Computed values

crystal; case; functional; remark; result
formation of MoO(OH)Cl3 from MoO2Cl2 and HCl via gas-phase addition; -; ωB97X-D3(BJ); -; "activation entropy at 298 K and 1 bar relative to the separated reactants on the singlet surface -145.3 J/(mol K); ZPE correction to the singlet barrier height measured from the isolated reactants 1.0 kJ/mol"
gas-phase reaction HfCpCl3 + Si(OCH3)(OSiH3)3 → Hf(CH3O)CpCl2 + SiCl(OSiH3)3; "second reactant: a molecular model of a methoxy group; surface modeled: silica"; ωB97X-D3(BJ); another of the model's groups binds in the highest saddle, which may lie too low; "activation entropy at 298 K and 1 bar relative to the separated reactants on the singlet surface -283.0 J/(mol K); ZPE correction to the singlet barrier height measured from the isolated reactants 10.2 kJ/mol"
gas-phase oxidative addition CuCp + NH3 → CuH(NH2)Cp; -; ωB97X-D3(BJ); -; "ΔS‡(298 K, 1 bar) from separated reactants on the triplet surface -102.2 J/(mol K); zero-point energy contribution to the activation enthalpy relative to the separated reactants on the triplet pathway -17.4 kJ/mol"
the gas-phase reaction Hf(CH3)2Cp2 + Si(OH)(OSiH3)3 → Hf(OSi(OSiH3)3)(CH3)2Cp + CpH; "second reactant: a molecular model of a lone silanol; surface modeled: silica"; ωB97X-D3(BJ); -; "activation entropy at 298 K and 1 bar relative to the separated reactants on the singlet surface -225.5 J/(mol K); ZPE correction to the singlet barrier height measured from the isolated reactants -10.3 kJ/mol"
reaction TiF4(g) + Si2Cl6(g) → Ti(SiCl3)F3(g) + SiCl3F(g); -; ωB97X-D3(BJ); -; "activation entropy at 298 K and 1 bar relative to the separated reactants on the singlet surface -177.6 J/(mol K); ZPE correction to the singlet barrier height measured from the isolated reactants 2.3 kJ/mol"
gas-phase reaction Si(CH3)3(OCH3) + C6H5OH → Si(CH3)3(OC6H5) + CH3OH; "second reactant: a molecular model of a phenolic hydroxyl; surface modeled: an oxidised carbon mask, or a resist"; ωB97X-D3(BJ); -; "activation entropy at 298 K and 1 bar relative to the separated reactants on the singlet surface -194.0 J/(mol K); ZPE correction to the singlet barrier height measured from the isolated reactants 2.7 kJ/mol"
gas-phase reaction MoOCl4 + SiH(OSiH3)3 → MoH(OSi(OSiH3)3)Cl4; "second reactant: a molecular model of a hydride; surface modeled: silica"; ωB97X-D3(BJ); -; "activation entropy at 298 K and 1 bar relative to the separated reactants on the singlet surface -201.1 J/(mol K); ZPE correction to the singlet barrier height measured from the isolated reactants 4.6 kJ/mol"
the gas-phase abstraction Ir(EtCp)(cod) + CH3 → Ir(cyclo[C(CH2CH2)CHCHCHCH])(cod) + CH4; cod: 1,5-cyclooctadiene; ωB97X-D3(BJ); -; "entropy of activation at 298 K with respect to the free reactants (doublet channel, 1 bar standard state) -144.2 J/(mol K); ZPE contribution to ΔH‡ relative to the separated reactants on the doublet surface -3.0 kJ/mol"
gas-phase abstraction pathway from Ni(dmap)2 + H to Ni(CH3N(CH3)CH2CH(CH2)O)(dmap) + H2; dmap: 1-dimethylamino-2-propoxide; ωB97X-D3(BJ); spin-contaminated; "entropy of activation at 298 K with respect to the free reactants (doublet channel, 1 bar standard state) -87.9 J/(mol K); ZPE contribution to ΔH‡ relative to the separated reactants on the doublet surface -6.3 kJ/mol"
the gas-phase reaction WF6 + cyclo[OSiH2OSiH2OSiH2OSiH2] → W(OSiH2OSiH2OSiH2OSiH2F)F5; "second reactant: a molecular model of a siloxane ring of four Si; surface modeled: silica"; ωB97X-D3(BJ); -; "activation entropy at 298 K and 1 bar relative to the separated reactants on the singlet surface -192.5 J/(mol K); ZPE correction to the singlet barrier height measured from the isolated reactants 7.2 kJ/mol"
reaction Zn(C2H5)2(g) + SiH4(g) → Zn(C2H5)(SiH3)(g) + C2H6(g); -; ωB97X-D3(BJ); -; "activation entropy at 298 K and 1 bar relative to the separated reactants on the singlet surface -125.6 J/(mol K); ZPE correction to the singlet barrier height measured from the isolated reactants -2.0 kJ/mol"
gas-phase protolysis MoO2Cl2 + CH3CH(CH3)OH → MoO2(CH3CH(CH3)O)Cl + HCl; -; ωB97X-D3(BJ); -; "activation entropy at 298 K and 1 bar relative to the separated reactants on the singlet surface -177.7 J/(mol K); ZPE correction to the singlet barrier height measured from the isolated reactants -10.4 kJ/mol"
gas-phase reaction Al(CH3CH(CH3)O)(CH3)2 + HOSiH2OSiH2OH → Al(OSiH2OSiH2OH)(CH3CH(CH3)O)(CH3) + CH4; "second reactant: a molecular model of a pair of neighbouring silanols; surface modeled: silica"; ωB97X-D3(BJ); -; "activation entropy at 298 K and 1 bar relative to the separated reactants on the singlet surface -230.5 J/(mol K); ZPE correction to the singlet barrier height measured from the isolated reactants -0.5 kJ/mol"
gas-phase reaction RuO4 + SiCl(OSiH3)3 → RuO3(OSi(OSiH3)3)Cl; "second reactant: a molecular model of a chloride; surface modeled: silica"; ωB97X-D3(BJ); -; "activation entropy at 298 K and 1 bar relative to the separated reactants on the singlet surface -207.0 J/(mol K); ZPE correction to the singlet barrier height measured from the isolated reactants 4.4 kJ/mol"
gas-phase reaction Ru(EtCp)(dmpd) + Si(OH)4 → Ru(OSi(OH)3)(EtCp) + Hdmpd; "second reactant: a molecular model of a silanol, in a model with no Si-H; surface modeled: silica; Hdmpd: 2,4-dimethyl-1,3-pentadiene, dmpd: 2,4-dimethylpentadienyl"; ωB97X-D3(BJ); -; "activation entropy at 298 K and 1 bar relative to the separated reactants on the singlet surface -193.3 J/(mol K); ZPE correction to the singlet barrier height measured from the isolated reactants -7.8 kJ/mol"
gas-phase reaction Hf(MeCp)2(CH3)2 + cyclo[OSiH2OSiH2] → Hf(OSiH2OSiH2CH3)(MeCp)2(CH3); "second reactant: a molecular model of a siloxane ring of two Si; surface modeled: silica"; ωB97X-D3(BJ); -; "activation entropy at 298 K and 1 bar relative to the separated reactants on the singlet surface -201.2 J/(mol K); ZPE correction to the singlet barrier height measured from the isolated reactants 12.0 kJ/mol"
ligand-exchange reaction CpNi(allyl) + SiH2Cl2 → CpNiH + SiHCl2CH2CHCH2 in the gas phase; -; ωB97X-D3(BJ); -; "activation entropy at 298 K and 1 bar relative to the separated reactants on the singlet surface -176.9 J/(mol K); ZPE correction to the singlet barrier height measured from the isolated reactants 0.8 kJ/mol"
the gas-phase protolysis Ru(C2H5)Cp(CO)2 + H2O2 → Ru(OOH)Cp(CO)2 + C2H6; -; ωB97X-D3(BJ); -; "activation entropy at 298 K and 1 bar relative to the separated reactants on the singlet surface -163.4 J/(mol K); ZPE correction to the singlet barrier height measured from the isolated reactants -10.0 kJ/mol"
gas-phase silylation Ru(Me-amd)2(CO)2 + SiH4 → Ru(Me-amd)(SiH3)(CO)2 + HMe-amd; HMe-amd: N,N'-dimethylacetamidine, Me-amd: N,N'-dimethylacetamidinate; ωB97X-D3(BJ); -; "activation entropy at 298 K and 1 bar relative to the separated reactants on the singlet surface -179.0 J/(mol K); ZPE correction to the singlet barrier height measured from the isolated reactants 9.3 kJ/mol"
the gas-phase abstraction WCl6 + H → WCl5 + HCl; -; ωB97X-D3(BJ); -; "entropy of activation at 298 K with respect to the free reactants (doublet channel, 1 bar standard state) -70.8 J/(mol K); ZPE contribution to ΔH‡ relative to the separated reactants on the doublet surface 2.5 kJ/mol"
gas-phase reaction Si(CH3)3(N(CH3)2) + SiH(OSiH3)3 → SiH(CH3)3 + Si(OSiH3)3(N(CH3)2); "second reactant: a molecular model of a hydride; surface modeled: silica"; ωB97X-D3(BJ); -; "activation entropy at 298 K and 1 bar relative to the separated reactants on the singlet surface -239.9 J/(mol K); ZPE correction to the singlet barrier height measured from the isolated reactants 11.0 kJ/mol"
exchange reaction SiF4(g) + SiH3N(CH3)2(g) → SiF3N(CH3)2(g) + SiH3F(g); -; ωB97X-D3(BJ); -; "activation entropy at 298 K and 1 bar relative to the separated reactants on the singlet surface -185.4 J/(mol K); ZPE correction to the singlet barrier height measured from the isolated reactants 9.4 kJ/mol"
exchange reaction SiH2Cl2(g) + SiH3N(CH3)2(g) → SiHCl2N(CH3)2(g) + SiH4(g); -; ωB97X-D3(BJ); -; "activation entropy at 298 K and 1 bar relative to the separated reactants on the singlet surface -195.9 J/(mol K); ZPE correction to the singlet barrier height measured from the isolated reactants 7.7 kJ/mol"
reaction SiH(CH3)3(g) + SiH4(g) → CH3SiH(CH3)SiH3(g) + CH4(g); -; ωB97X-D3(BJ); -; "activation entropy at 298 K and 1 bar relative to the separated reactants on the singlet surface -125.1 J/(mol K); ZPE correction to the singlet barrier height measured from the isolated reactants -1.1 kJ/mol"
gas-phase protolysis Pt(CH3)3Cp + CH3OH → Pt(CH3O)(CH3)2Cp + CH4; -; ωB97X-D3(BJ); -; "activation entropy at 298 K and 1 bar relative to the separated reactants on the singlet surface -174.5 J/(mol K); ZPE correction to the singlet barrier height measured from the isolated reactants -9.9 kJ/mol"
the gas-phase abstraction IrCl3 + SiH3 → IrCl2 + SiH3Cl; -; ωB97X-D3(BJ); -; "activation entropy at 298 K and 1 bar (from separated reactants, quartet path) -154.0 J/(mol K); zero-point contribution to the activation enthalpy (from separated reactants, quartet path) 11.0 kJ/mol"
exchange reaction NbF5(g) + SiH2I2(g) → NbF4I(g) + SiH2FI(g); -; ωB97X-D3(BJ); -; "activation entropy at 298 K and 1 bar relative to the separated reactants on the singlet surface -170.5 J/(mol K); ZPE correction to the singlet barrier height measured from the isolated reactants 3.1 kJ/mol"
the gas-phase reaction MoF6 + Si(OH)(NH2)3 → Mo(OSi(NH2)3)F5 + HF; "second reactant: a molecular model of a silanol on nitride; surface modeled: silicon nitride"; ωB97X-D3(BJ); -; "activation entropy at 298 K and 1 bar relative to the separated reactants on the singlet surface -178.7 J/(mol K); ZPE correction to the singlet barrier height measured from the isolated reactants -2.8 kJ/mol"
gas-phase proton-transfer reaction BBr3 + HI → BBr2I + HBr; -; ωB97X-D3(BJ); -; "activation entropy at 298 K and 1 bar relative to the separated reactants on the singlet surface -135.9 J/(mol K); ZPE correction to the singlet barrier height measured from the isolated reactants -4.0 kJ/mol"
the gas-phase ligand exchange SiHCl3 + SiH2I2 → SiHCl2I + SiH2ClI; -; ωB97X-D3(BJ); -; "activation entropy at 298 K and 1 bar relative to the separated reactants on the singlet surface -169.5 J/(mol K); ZPE correction to the singlet barrier height measured from the isolated reactants 0.8 kJ/mol"
exchange reaction NiCl2(g) + Si2H6(g) → NiHCl(g) + SiH3SiH2Cl(g); -; ωB97X-D3(BJ); -; "ΔS‡(298 K, 1 bar) from separated reactants on the triplet surface -153.8 J/(mol K); zero-point energy contribution to the activation enthalpy relative to the separated reactants on the triplet pathway 8.6 kJ/mol"
the gas-phase silylation ScCl3 + Si2H6 → Sc(SiH3)Cl2 + SiH3Cl; -; ωB97X-D3(BJ); -; "activation entropy at 298 K and 1 bar relative to the separated reactants on the singlet surface -159.8 J/(mol K); ZPE correction to the singlet barrier height measured from the isolated reactants 4.7 kJ/mol"